DFT results

| Formula | Symmetry | System | Functional | Result | measured |
|---|---|---|---|---|---|
| ZnV3O6 | Pc | - | r2SCAN+U | theoretical density 5.14 g/cm^3; formation energy ΔE_cp relative to the most competing phases 51 meV/atom | - |
| Fe3SnO5F3 | Pm | - | r2SCAN+U | theoretical density 5.18 g/cm^3; formation energy ΔE_cp relative to the most competing phases 27 meV/atom | - |
| barium gallium carbide (BaGa4C5) | P21/m | - | r2SCAN+rVV10 | theoretical density 4.96 g/cm^3; formation energy ΔE_cp relative to the most competing phases 66 meV/atom; E_coh per atom 5.49 eV per atom; DOS at the Fermi level 0.16 per eV per atom | - |
| Al2Se3 (aluminium selenide) | R-3c | - | r²SCAN | theoretical density 4.70 g/cm^3; formation energy ΔE_cp relative to the most competing phases 87 meV/atom; E_coh per atom 3.87 eV per atom | Al2Se3 (phase not stated): cohesive energy 3.93 eV per atom (heats of formation); Al2Se3 (α): density 3.91 g/cm³ |
| Zr8C4N3 | C2/m | - | r²SCAN | theoretical density 6.73 g/cm^3; formation energy ΔE_cp relative to the most competing phases 21 meV/atom; E_coh per atom 7.41 eV per atom; DOS at the Fermi level 0.24 per eV per atom | - |
| intermetallic LaCoPt4 | P6/mmm | - | GGA-PBEsol | theoretical density 15.60 g/cm^3; DOS at the Fermi level 0.85 per eV per atom | - |
| bismuth gold hafnium telluride (BiAuHfTe4) | Pmn21 | - | r2SCAN+rVV10 | theoretical density 8.21 g/cm^3; formation energy ΔE_cp relative to the most competing phases 65 meV/atom; E_coh per atom 3.76 eV per atom | - |
| PdSi3 | Pmc21 | no spin | r²SCAN | theoretical density 4.45 g/cm^3; E_coh per atom 4.75 eV per atom; DOS at the Fermi level 0.088 per eV per atom | - |